Computed values

r2SCAN-D4/SMD//B3LYP-D4 with no outer waters and a literature proton hydration energy run on loss of H⁺ from the neutral complex [Cr(C6H5O7)(H2O)3] to give [Cr(C6H5O7)(OH)(H2O)2]⁻ in water, ligand, in any protonation state: citrate (remark: the same calculation in ωB97M-V/SMD missed its lab check; the method's mean absolute error on like measurements is 4.0 log units) finished: pKa value at 25 °C = 5.9
r2SCAN meta-GGA run on ordered Hf0.5Zr0.5O2 (Pc), nitrogen–titanium complex (NO–TiHf), polar orthorhombic, layer-by-layer Hf/Zr ordering on (001), defect charge +3, O site (nearest neighbors: 2 Hf at 2.04–2.13 Å, 1 Zr at 2.17 Å) (remark: such values missed their lab check) finished: initial-state O 1s core-level shift ΔEB with respect to the perfect crystal for the atom at 4.8 Å from the defect centre = 0.62 eV
rev-vdW-DF2 run on ZnI adsorbed on Cu(111) (remark: an adsorbate has partly split; some starts fell apart, so it may be short-lived) finished: Bader net charge Q_ads = -0.07 e, ΔWF on adsorption, 0.9 nm² per adsorbate = -0.37 eV, wavenumber of the stiffest harmonic adsorbate mode = 141 cm⁻¹
rev-vdW-DF2 run on clean Ni(111), ordered monolayer of the amine C18H39N (R-NH2 → RNH2*, R = octadecyl), grafting density 4.81 molecules/nm², 1 per simulation cell (remark: this kind of calculation missed its lab check) finished: monolayer height, measured from the uncoated surface's highest atom to the molecules' highest atom with H omitted = 21.2 Å
r2SCAN+rVV10 run on a-SiO2 with 4.1 surface OH sites per nm², band of the antisymmetric C-H stretch of CH3 bonded to N (mixed with the symmetric C-H stretch of CH3 bonded to C; the lower in wavenumber of 2 such; one mode per cell) at the reacting site after the step O-H* + (O)2Hf(NEtMe)2* → (O)3Hf(NEtMe)* + HNEtMe (earlier: Hf(NEtMe)4 binds at O-H and loses NEtMe as HNEtMe, then the grafted group loses NEtMe as HNEtMe to another O-H), in-plane cell area of 1.5 nm² (remark: such values missed their lab check in r2SCAN+rVV10; one small patch, and a learned potential made the glass; the product may have lower forms) finished: ω_harm = 3029 cm⁻¹, fundamental frequency in the Morse oscillator model = 2895 cm⁻¹, harmonic frequency of the deuterated isotopologue (D replacing H) = 2242 cm⁻¹
r2SCAN meta-GGA run on a-InGaZnO4 (cooling rate 3 K/ps), O atom (bonded to 1 Ga and 3 Zn; 2.54 Å from the defect) at an O vacancy holding one H (charge +1; as H on metal; the missing O was bonded to 2 In and 2 Zn; nearest metals Zn at 1.9 Å, In at 2.0 Å, Zn at 2.3 Å, In at 2.4 Å and Ga at 3.4 Å) (remark: not checked against measurements; a learned potential made the glass; without the cell's charged background, about 0.2 eV higher per unit of positive charge; with the core hole its sign may differ) finished: O 1s binding energy shift in the initial-state approximation, relative to the O mean in the pristine film = -0.17 eV, initial-state chemical shift of the O 1s XPS binding energy from the same atom's defect-free value = 0.45 eV
HISS run on normal Al-O bond close to the 4H-SiC(0001)/Al2O3 interface, 1.3 Å into the amorphous Al2O3 from interface 1, the Si face, (0001), of 4H-SiC against Al2O3, total charge 0, reaction: Al-O + H2O → Al-OH + H-O (remark: one path at one site in one model; an end point may not be fully relaxed; r2SCAN's zero-point terms may not suit the hybrids; not checked against measurements) finished: energy at the top of the minimum-energy path relative to the unreacted neutral site and isolated H2O = 1.00 eV
HSE06-D3(BJ)//r2SCAN+rVV10 run on CuCl2(001) surface, reaction Cu* + PEt3(g) → Cu(PEt3)* at a top Cu atom (originally bonded to 4 Cl), surface area of 1.67 nm² per cell (remark: not checked against measurements; a lower magnetic state may exist; a state may be metastable; its electronic state is in doubt) finished: ligand-uptake reaction energy = -0.99 eV
DD-PBE0 on HSE06 geometries run on monoclinic O2Zr (P2_1/c), chlorine–niobium complex (ClO–NbZr), charge 0, spin 1, on the O site with 3 Zr at a mean 2.09 Å, about C1 symmetry, nucleus: Nb with 6 O at 2.11 to 2.24 Å and 1 Cl at 2.36 Å, part of the defect and with the most spin (remark: not checked against measurements) finished: ⁹³Nb quadrupolar coupling constant (CQ) = 44.1 MHz
harmonic transition-state theory on rev-vdW-DF2 run on BH2I(ads) → BHI(ads) + H(ads) on the Mo(111) surface (remark: this method missed its lab check on barriers; the path may rise further; only an estimate, as no saddle converged; a reactant or product has no intact minimum; further bonds break past the saddle) finished: log10 of the forward rate constant in s⁻¹ at 200 °C = 12.1, log10 of the forward rate constant in s⁻¹ at 300 °C = 12.2, log10 of the forward rate constant in s⁻¹ at 400 °C = 12.2, log10 of the reactive sticking probability at 300 °C = 0.0
r2SCAN meta-GGA run on NiSi2 (Fm-3m), palladium impurity atoms dissolved, chemical potentials bounded by the elemental phases or spontaneous vacancy formation, competing compounds not considered (remark: this method missed its lab check; may not be converged with the cell's size; this route is in doubt) finished: Q (V_Si mechanism, equilibrium, Ni-rich, from the most stable site) = 2.03 eV, activation energy for Si-vacancy-mediated diffusion at equilibrium under Si-rich conditions, referenced to the most stable site = 2.20 eV
HSE06 hybrid DFT run on α-Al2O3, germanium–silicon complex (GeAl–SiAl), charge +1, spin 1/2, about C1 symmetry, nucleus: O with 3 Al at 1.84 to 1.94 Å and 1 Ge at 2.14 Å, 2.14 Å from the atom with the most spin (remark: this charge is never the stable one) finished: a_iso(¹⁷O) = -70.4 MHz, ¹⁷O dipolar hyperfine coupling T (A∥ = a_iso + 2T) = -12.7 MHz, ¹⁷O CQ = 2.49 MHz, asymmetry of the EFG tensor = 0.41, integrated spin magnetization in the atom's Voronoi volume = 0.078 electrons, spin-up minus spin-down s occupation in the atom's PAW sphere = 0.008 electrons
rev-vdW-DF2 run on Al(N(CH3)2)2I adsorbed on Al/Cu-terminated η2-CuAl(001) (axes b < c < a) finished: change in zero-point energy upon adsorption = 0.06 eV, ΔWF on adsorption, 1.23 nm² per adsorbate = 0.19 eV, wavenumber of the stiffest harmonic adsorbate mode = 3017 cm⁻¹
ωB97M-V/SMD//B3LYP-D4 run on the sixth transition state in the aqueous oxidation of the In-P bond of In(OH)2(H2O)-PH2 (a cluster model of InP) by H2O2, 2 further explicit waters, etchant at 1 mol/L, multistep oxidation; at this point: In-P breaks and H transfer finished: In–P(leaving group) Wiberg bond index = 0.16, q_IAO(central In) = 1.59 e, IAO partial charge of the leaving phosphorus atom = 0.58 e
one-shot HSE06 on r2SCAN+rVV10 orbitals and geometries run on free-standing HfO2 slab (parent phase: monoclinic P21/c, orientation: (001), cation layers: 6), dopants in the surface cation layer: 1 Ti for Hf in a bare 2×1 cell of 53 Å² (remark: not checked against measurements; includes a lasting rearrangement of the host) finished: dissolution energy of rutile TiO2 with displaced host cations forming monoclinic HfO2 = -0.664 eV per Ti
r2SCAN+rVV10 run on a rearranged form of hydroxylated tetragonal SrTiO3(001), SrO-ended, with OH that bridge two Sr and lattice OH, after replacing 5.0 OH per nm² by Cl, 1.21 nm² cell (remark: a rebuilt layer, which a real surface needn't reach; from a provisional projection) finished: bond-averaged Cl-Sr ICOHP for added Cl atoms with Sr coordination number 2 = -1.18 eV, ⟨ICOBI⟩(Cl–Sr), added Cl, CN_Sr = 2 = 0.17